ScCu5Ga6Si (Cm), close pair
functional: PBEsol
density of states within about 0.4 eV of the Fermi level: 0.274 states/eV per atom

InAu4Sc5 (P4/mmm, #123), (110)-oriented surface, 9.5 Å slab
functional: r2SCAN
calculated band gap: 0.00 eV

Sn3TiS5Se3 (Pm, #6), Bi-on-S substitution (site 1 of 5), with 20% bismuth
functional: SCAN+rVV10
calculated gap between filled and empty levels: 0.000 eV

Bi4Ba3O12 (Im-3, #204), neutral Bi vacancy, supercell size: 38 atoms
functional: r2SCAN
density of states within about 0.4 eV of the Fermi level: 0.605 states/eV per atom